DFT results

- Hg3In2GaTe3I3 [P31m]: r2SCAN+D3(BJ) effective mass of electrons 0.14 m₀